First-principles data

[r2SCAN] La8PtAu2 in C2/m, #12: absorptive part of the interband relative permittivity at 0.5 eV = 93, absorptive part of the interband relative permittivity at 0.75 eV = 62, absorptive part of the interband relative permittivity at 1 eV = 48, absorptive part of the interband relative permittivity at 1.25 eV = 42, absorptive part of the interband relative permittivity at 1.5 eV = 34, absorptive part of the interband relative permittivity at 2 eV = 22
[r2SCAN+rVV10] RbNaSe3 in Cmc21, #36: electron DOS effective mass = 1.4 m_0, N_c at 300 K = 4.2e+19 per cm³, gap to the next-higher conduction band = 0.52 eV, hole effective mass = 2.6 m_0, density-of-states mass m_d* for holes = 4.7 m_0, VB effective density of states at 300 K = 2.5e+20 per cm³
[r2SCAN] Ra2NpCmO6 in C2/m, #12: effective electron mass in the c direction = 3.8 m_0, effective electron mass in the b direction = 4.1 m_0
[r2SCAN + SOC] CsAgAu2Se2 in C2/m, #12: hole-band spin splitting = 0.00 meV, VB spin-splitting coefficient α = 0.00 eV Å, energy separation of the spin-split conduction bands = 0.00 meV, spin-splitting strength α in the conduction band = 0.00 eV Å
[r2SCAN] LaRhHg in Cmcm: Fermi-level density of states g(E_F) in the presence of SOC = 0.50 per eV per atom
[r2SCAN] CaAg10Zn2 in Fmmm, #69: optical absorption per unit volume of a small spherical particle in water between 400 and 700 nm = 24 μm²/μm³, optical absorption per unit volume of a small spherical particle in water between 700 and 1350 nm = 1.8 μm²/μm³
[r2SCAN] LaCuZnAs2 in P3m1: slope of E_g versus pressure = -24.2 meV/GPa, computed band-gap deformation potential dE_g/d ln V = 1.94 eV, computed direct-gap volume deformation potential a_V = -2.38 eV, bulk modulus B = 80.2 GPa
[r2SCAN] CrFe in Cmme, #67: spectral position of the reflectivity minimum = 470 nm, reflectance at the dip = 59 %